When the (100) surface of barium magnesium arsenide (Ba₂MgAs₂) (Cmc2₁) (4.5 Å film) is calculated with HSE06 hybrid DFT, the surface energy σ is 0.56 J m⁻².

When the (10-10) surface of Mg₃TiRh₄ intermetallic (R-3m) (5.0 Å film) is calculated with PET-OMAD-S (machine-learned potential), the surface energy σ is 2.00 J m⁻².